First-principles data

## zinc-blende InP (F-43m), Be on In's site next to Si on In's site, charge 0, Cs symmetry
RPBE at r2SCAN's lattice results
remark: further local modes may be missing; the cell may be too small
average Be–P bond length (3 bonds of the defect Be, 64-site supercell, single k-point): 2.240 angstrom
average Si–P bond length (4 bonds of the defect Si, 64-site supercell, single k-point): 2.323 angstrom